compound & space group & system & experimental value & functional & remark & E_form [eV per atom] \\
\hline
GeInGa3Te7 & P3m1 & - & - & LDA & doubtful: it includes the strain energy of another functional's geometry & -0.18 \\
YInN2 & R-3m & - & - & PW91 & - & -0.95 \\
tetragonal Lu2ScAlO6 (lutetium scandium aluminum oxide) & #87 & - & - & PBE+rVV10L & doubtful: it includes the strain energy of another functional's geometry & -3.31 \\
Sr3ScNbO7 & I4mm & - & - & PBEsol & - & -3.11 \\
rhombohedral Li4Mg2PbSn intermetallic & #166 & - & - & PBE & - & -0.30 \\
tetragonal FeCo2Ni intermetallic & #123 & - & - & r2SCAN & doubtful: it includes the strain energy of another functional's geometry & 0.01 \\
monoclinic TiSiN2O & #8 & - & - & SevenNet-0 (machine-learned potential) & - & -1.75 \\
tetragonal V4Ni3P8 (vanadium nickel phosphide) & #115 & - & - & PBE & - & -0.49 \\
tetragonal SrCaHf2O6 (strontium calcium hafnium oxide) & #123 & - & - & PBEsol & - & -3.37 \\
SnGeBi4Se8 & - & 2D sheet & - & vdW-DF-cx & doubtful: it includes the strain energy of another functional's geometry & -0.31 \\
tetragonal In2BiSe4 (indium bismuth selenide) & #126 & - & - & PBEsol & - & -0.45 \\
cubic PbSn intermetallic & #221 & - & - & r²SCAN+rVV10 & - & 0.12 \\
Ti2TaCu3 & P3m1 & - & - & PBEsol & - & 0.16 \\
monoclinic TaNbCN & #8 & - & - & PET-MAD-S 1.6 (machine-learned potential) & - & -0.92 \\
B1 YAs & - & - & formation enthalpy = -77.4 kcal/mol (NaCl structure) & AM05 & - & -1.62 \\
rhombohedral AuAlN2 (gold aluminum nitride) & #160 & - & - & PET-MAD-S 1.6 (machine-learned potential) & - & 0.15 \\
PrFe4Si2 & Pnma & - & - & PBE & - & -0.21 \\
TaW2Cr2 & I4/mmm & - & - & LDA & - & 0.08 \\
monoclinic Pb4S2SeTe & #10 & - & - & revTPSS & - & -0.51 \\
MgCu2SnTe4 & I-4 & - & - & PBEsol & doubtful: it includes the strain energy of another functional's geometry & -0.26 \\
HfGe3Si2N8 & Pm & - & - & PBEsol & doubtful: it includes the strain energy of another functional's geometry & -0.64 \\
triclinic K3Mn2NiO6 (potassium manganese nickel oxide) & #2 & - & - & PBE+U & - & -1.74 \\
orthorhombic IrPS & #31 & - & - & PBE & doubtful: it includes the strain energy of another functional's geometry & -0.70 \\
HgSiSb2 & R3m & - & - & PBE+D3(BJ) & - & 0.30 \\
ZrTaSnSe6 & P3m1 & - & - & rev-vdW-DF2 & - & -0.80 \\
Hf2Zr3VN6 & C2 & - & - & r2SCAN & - & -1.77 \\
trigonal Mg3Zn5O8 (magnesium zinc oxide) & #156 & P3m1 site ordering, fraction of unlike pairs = 12% & - & PBEsol & - & -1.95 \\
orthorhombic FePtNi2 intermetallic & #47 & - & - & LDA & doubtful: it includes the strain energy of another functional's geometry & -0.05 \\
SbBPAs & R3m & - & - & PET-MAD-S 1.6 (machine-learned potential) & - & 0.03 \\
Sr3MgHF7 & Amm2 & - & - & PBEsol & - & -3.33 \\
monoclinic Cu2CoSnS4 (copper cobalt tin sulfide) & #5 & - & - & PBEsol & - & -0.37 \\
TiMoTe4 (titanium molybdenum telluride) & - & 2D sheet & - & rev-vdW-DF2 & - & -0.24 \\